HfO12Pb4SnZr2 (I4mm, no. 107) was studied in RPBE, where its average electron effective mass equals 0.34 m₀.
Within PBE, Pb4SnSeS4 (Imm2) (remark: doubtful: the gap is so narrow that the bands may be inverted) is found to have an average electron effective mass of 0.12 m₀.
La2YScO6 (R3) was studied in PW91, where its average electron effective mass equals 1.73 m₀.
CsKSe (F-43m, no. 216) was studied in revTPSS, where its average electron effective mass equals 0.35 m₀.
Se (P3121) was studied in PBE+D4, where its average electron effective mass equals 0.08 m₀.
AlAs3Ga3InP2 (Cm, no. 8) was studied in r²SCAN, where its average electron effective mass equals 0.09 m₀.
Within PBE, Mg2Ag4SiGeTe8 (C2) is found to have an average electron effective mass of 0.09 m₀.
Within PBEsol, AlInN5Sc3 (Imm2, no. 44) is found to have an average electron effective mass of 0.31 m₀.
F2NaRb (P4/mmm, no. 123) was studied in r²SCAN, where its average electron effective mass equals 0.55 m₀.
Within LDA, Cs3F2H (Immm, no. 71) (remark: doubtful) is found to have an average electron effective mass of 0.59 m₀.
C6Ge2Si3Sn (P-62m, no. 189) was studied in rVV10, where its average electron effective mass equals 0.46 m₀.
Within PBE, In4BrCl3 (Cm) is found to have an average electron effective mass of 0.29 m₀.
S7SeSn4 (P3m1, no. 156) was studied in r2SCAN+rVV10, where its average electron effective mass equals 0.46 m₀.
Within LDA, a sheet of 2H-tin disulfide (P-3m1, no. 164) (2-layer) (remark: doubtful: differences from other cells or methods may come from unequal k-meshes, smearings or other settings) is found to have an average electron effective mass of 0.37 m₀.
Within LDA, KO3RbSn2 (R-3m, no. 166) is found to have an average electron effective mass of 0.22 m₀.
InN6Y5 (C2/m, no. 12) was studied in LDA, where its average electron effective mass equals 0.27 m₀.
Within PBE, LuAsO4 (I41/amd) is found to have an average electron effective mass of 0.42 m₀.
Within revPBE+D3(BJ), AlGaInN3 (P2_1, no. 4) is found to have an average electron effective mass of 0.20 m₀.
Within RPBE, Ge2O8SiSn (P-1, no. 2) is found to have an average electron effective mass of 0.19 m₀.
AlInLa2N12Sc8 (C2/m, no. 12) was studied in mBJ, where its average electron effective mass equals 0.53 m₀.
Within PBEsol, Zr3SiGe2N8 (C2) is found to have an average electron effective mass of 0.58 m₀.
Within PBE, CdCl8Li2Na4 (I4/mmm, no. 139) is found to have an average electron effective mass of 0.51 m₀.
Within SCAN, C7Si5 (P1, no. 1) is found to have an average electron effective mass of 0.54 m₀.
A sheet of boron nitride (P-6m2, no. 187) (2-layer) was studied in r2SCAN+rVV10, where its average electron effective mass equals 0.48 m₀.
Al4AsP2Sb (Cm, no. 8) was studied in PBE+D4 (remark: doubtful), where its average electron effective mass equals 0.34 m₀.
B1 cadmium sulfide was studied in PBE (remark: doubtful: the gap is so narrow that the bands may be inverted), where its average electron effective mass equals 0.21 m₀. In the lab, CdS (wurtzite, P63mc) shows an electron mass of 0.21 m_e (300 K).
Cd2S3Se2Zn3 (Cm, no. 8) was studied in PBE, where its average electron effective mass equals 0.11 m₀.
Ga3In3S2Se4 (Cm, no. 8) was studied in PBE+D3(BJ), where its average electron effective mass equals 0.11 m₀.
Within PBE+D3(BJ), CdI2-type hafnium disulfide is found to have an average electron effective mass of 0.55 m₀.
O3Sn2Zn (P2_1/m, no. 11) was studied in PBE+D3(BJ), where its average electron effective mass equals 0.34 m₀.
Within PBE+D3(BJ), a sheet of MnS2 (P-1) (1 layer) (remark: doubtful) is found to have an average electron effective mass of 5.42 m₀.
Within PBE, LaNbO3Pb2S3 (Pmm2, no. 25) (remark: doubtful) is found to have an average electron effective mass of 0.66 m₀.